Formula & Symmetry & Case & Functional & Remark & Result \\
\hline
α-cristobalite SiO2 (101) with silanol number αOH = 4.9 nm⁻² (single silanols) & - & N atom (in a molecule with no bond to the surface; bonded to 2 C and Si; accepting an H bond from O; one of 2 alike) of intact adsorbed SiH2(NMe2)2, adsorbed at an areal density of 0.61/nm² & r2SCAN on r2SCAN+rVV10 geometries & - & ground-state QTAIM charge of N -1.55 e; N Bader charge (core-hole state, incl. hole charge) -1.35 e; number of electrons gained by the adsorbate on core-hole formation from Bader analysis, which overestimates the charge transfer 0.10 \\
hydroxylated monoclinic HfO2 (-111) facet with 2.3 terminal OH and 2.3 μ-OH groups per nm² & - & N atom (in C9H17N2Zr; bonded to 2 C and Zr, and to Hf of the surface; one of 2 alike) of the adsorbed product of the step O-H* + ZrCp(NMe2)3 → O-Zr(C5H5)(NMe2)2* + HNMe2, adsorbed at an areal density of 0.76/nm² & r2SCAN on r2SCAN+rVV10 geometries & the product may have lower forms & ground-state QTAIM charge of N -1.30 e; N Bader charge (core-hole state, incl. hole charge) -1.21 e; number of electrons gained by the adsorbate on core-hole formation from Bader analysis, which overestimates the charge transfer 0.22; difference between the highest and lowest initial-state N 1s shifts of like atoms 0.08 eV \\
wurtzite GaN & P63mc & Li on Ga's site next to S on N's site, charge -1 & r²SCAN & - & mean Bader charge per atom for 3 N atoms lying 2.4 Å from the defect center -1.65 e; mean Bader charge per atom for 2 Ga atoms lying 2.8 Å from the defect center 1.54 e; q_Bader(Ga) for one atom 2.9 Å from the defect center 1.55 e; q_Bader(Ga) for one atom 3.0 Å from the defect center 1.62 e; mean Bader charge per atom for 3 Ga atoms lying 3.2 Å from the defect center 1.61 e; mean Bader charge per atom for 2 Ga atoms lying 3.6 Å from the defect center 1.61 e \\
w-AlN & - & Be–H defect pair (Be_{Al}–H_{i}), net charge 0 e & r²SCAN & - & q_Bader(N) at 1.9 Å from the defect centre (mean of 3 atoms, lower-valued of 2 distinct sets there) -2.40 e; Bader charge of one N atom 1.9 Å from the defect center (higher value of the 2 types at that distance) -2.01 e; mean Bader charge per atom for 3 Al atoms lying 3.0 Å from the defect center 2.40 e; mean Bader charge per atom for 3 Al atoms lying 3.1 Å from the defect center 2.40 e; mean Bader charge per atom for 3 Al atoms lying 3.3 Å from the defect center 2.40 e; q_Bader(N) for one atom 3.3 Å from the defect center -2.41 e \\
(0001) face of beta-Si3N4 bearing 6.0 NH2 and 6.0 NH species per square nanometre & - & N atom (in Cl5H5HfN3Si2; bonded to 2 H, Si and Hf; donating an H bond to Cl) of the adsorbed product of the step Hf-N-H* + Si2Cl6 → Hf-N-Si(SiCl3)Cl2* + HCl (earlier: HfCl4 binds at N-H and loses Cl as HCl, then NH3 replaces the grafted group's Cl with NH2, releasing HCl (three times); SiCl3 = trichlorosilyl), adsorbed at an areal density of 0.67/nm² & r2SCAN on r2SCAN+rVV10 geometries & the product may have lower forms & ground-state QTAIM charge of N -1.53 e; N Bader charge (core-hole state, incl. hole charge) -1.39 e; number of electrons gained by the adsorbate on core-hole formation from Bader analysis, which overestimates the charge transfer 0.18 \\
hydroxylated wurtzite ZnO(0001), with 5.6 bridging OH per nm² & - & N atom (in C2H7GaNO; bonded to 2 C and Ga, and to Zn of the surface) of the adsorbed product of the step O-Ga(NMe2)2* + H2O → O-Ga(NMe2)(OH)* + HNMe2 (earlier: Ga(NMe2)3 monomer binds at O-H and loses NMe2 as HNMe2), coverage 0.92 per nm² & r2SCAN on r2SCAN+rVV10 geometries & the slab has an unscreened polarization field; the product may have lower forms & ground-state QTAIM charge of N -1.25 e; N Bader charge (core-hole state, incl. hole charge) -1.19 e; number of electrons gained by the adsorbate on core-hole formation from Bader analysis, which overestimates the charge transfer 0.29 \\
bare Ru(0001) & - & N atom (bonded to 2 C and Mo) of intact adsorbed Mo(NtBu)2(NMe2)2, coverage 0.63 per nm² & r2SCAN on r2SCAN+rVV10 geometries & partly dissociated, with a bond stretched by over 18% & ground-state QTAIM charge of N -1.20 e; N Bader charge (core-hole state, incl. hole charge) -1.17 e; number of electrons gained by the adsorbate on core-hole formation from Bader analysis, which overestimates the charge transfer 0.78 \\
amorphous InGaZnO4 with 6.9 OH per nm² & - & N atom (in C8H19N2OW; bonded to C and W) of the adsorbed product of the step O-W(NtBu)2(NMe2)* + H2O → O-W(NtBu)2(OH)* + HNMe2 (earlier: W(NtBu)2(NMe2)2 binds at O-H and loses NMe2 as HNMe2), coverage 0.86 per nm² & r2SCAN on r2SCAN+rVV10 geometries & one small patch, and a learned potential made the glass; the surface is metastable, as it has a lower form; the product may have lower forms & ground-state QTAIM charge of N -1.16 e; N Bader charge (core-hole state, incl. hole charge) -1.07 e; number of electrons gained by the adsorbate on core-hole formation from Bader analysis, which overestimates the charge transfer 0.31 \\
Si(100)(2×1) with 0.5 ML NH2 and 0.5 ML H paired on each dimer, with NH2 confined to one side of the row & - & surface N atom (bonded to 2 H and Si, and to Ga of the adsorbate; donating an H bond to N; 0.1 Å below the adsorbate-free surface's top heavy atom) beside intact adsorbed GaMe3, adsorbed at an areal density of 0.85/nm² & r2SCAN on r2SCAN+rVV10 geometries & - & ground-state QTAIM charge of N -1.63 e; N Bader charge (core-hole state, incl. hole charge) -1.42 e \\
bare TiN (100) substrate & - & surface N atom (bonded to 5 Ti, and to B of the adsorbate; level with the adsorbate-free surface's top heavy atom) beside the adsorbed product of the step BCl3 → BCl2* + Cl*, adsorbed at an areal density of 0.86/nm² & r2SCAN on r2SCAN+rVV10 geometries & the product may have lower forms & ground-state QTAIM charge of N -2.01 e; N Bader charge (core-hole state, incl. hole charge) -1.63 e \\
cubic BN & - & Be–Be defect pair (BeB–BeB), net charge 0 e & r²SCAN & the ground state's spin is unsure & q_Bader(N) for one atom 1.1 Å from the defect center -2.08 e; mean Bader charge per atom for 4 N atoms lying 2.1 Å from the defect center -2.23 e; mean Bader charge per atom for 2 B atoms lying 2.2 Å from the defect center 2.20 e; mean Bader charge per atom for 2 N atoms lying 2.8 Å from the defect center -2.12 e; q_Bader(B) for one atom 2.9 Å from the defect center 2.20 e; mean Bader charge per atom for 3 B atoms lying 3.3 Å from the defect center 2.20 e \\
hydroxylated monoclinic ZrO2(-111), with 4.5 bridging OH per nm² & - & N atom (bonded to 2 C and Si, and to Zr of the surface; one of 2 alike) of intact adsorbed SiH(NMe2)3, coverage 0.75 per nm² & r2SCAN on r2SCAN+rVV10 geometries & a bond of the surface opens & ground-state QTAIM charge of N -1.50 e; N Bader charge (core-hole state, incl. hole charge) -1.32 e; number of electrons gained by the adsorbate on core-hole formation from Bader analysis, which overestimates the charge transfer 0.15; difference between the highest and lowest initial-state N 1s shifts of like atoms 0.11 eV \\